DFT results

| Compound | Space group | Method | Result |
|---|---|---|---|
| tetragonal TmTi2Pd9 (112) | P4/mmm | r2SCAN | surface energy 1.90 J/m2 |
| hexagonal TiAuAl | P63/mmc | r2SCAN | largest atomic moment 0.83 μB; magnetisation 0.00 T; size of the spin polarisation at Fermi level 0.00 %; lead of parallel spins over the best other order -14 meV per magnetic atom |